Calculated properties

formula & case & method & remark & homogeneous-switching coercive field from the path's steepest slope, forward [MV/cm] & intrinsic switching field from the maximum slope of the energy path, backward [MV/cm] \\
\hline
wurtzite Al0.75Sc0.25N with Si on 6.25% of the cation sites and compensating vacancies on 2.08% of the cation sites & stress-free, one quasi-random Al32Sc12Si3N48 cell, uniform polarization reversal through the layered hexagonal structure & DFT (PBEsol) & the same calculation in r2SCAN+rVV10 missed its lab check; real films switch at far lower fields & 15.0 & 16.4 \\